Task: estimate the BLYP result for BaEu₂ZnO₅ in Pnma, orthorhombic.
Answer: local spin moment on Eu 6.04 μ_B

Q: What does HSEsol give for EuIrGe₃ in I4mm, tetragonal?
A: The local spin moment on Eu is 6.88 μ_B.

In the lab, EuO (Fm-3m) shows an ordered moment of 6.9 μB (rock salt, for Eu).
Q: What does HSEsol give for europium monoxide (EuO) in Fm3̄m, cubic?
A: The local spin moment on Eu is 6.75 μ_B.

Q: What does r²SCAN give for LiEuPSe4 in Ama2?
A: The local spin moment on Eu is 6.82 μ_B.

Task: estimate the r²SCANh result for europium diselenide (EuSe₂) in I4/mcm, tetragonal.
Answer: local spin moment on Eu 6.90 μ_B

Task: estimate the rVV10 result for EuPd2Si2 in I4/mmm.
Answer: local spin moment on Eu 6.63 μ_B

Task: estimate the LDA result for double perovskite Ba₂EuSbO₆.
Answer: local spin moment on Eu 5.86 μ_B

Task: estimate the r²SCAN+rVV10 result for fluorite europium(II) fluoride.
Answer: local spin moment on Eu 6.77 μ_B

Task: estimate the HSEsol result for orthorhombic europium manganite.
Answer: local spin moment on Eu 5.87 μ_B and local spin moment on Mn 3.26 μ_B

Task: estimate the PBE+D3 result for europium orthovanadate (EuVO₄) in I4₁/amd, tetragonal.
Answer: local spin moment on Eu 5.99 μ_B

Q: What does r²SCANh give for KEuSiS₄ in P2₁, monoclinic?
A: The local spin moment on Eu is 6.28 μ_B.

Task: estimate the revPBE result for EuCd₂P₂ in P3̄m1, trigonal.
Answer: local spin moment on Eu 6.79 μ_B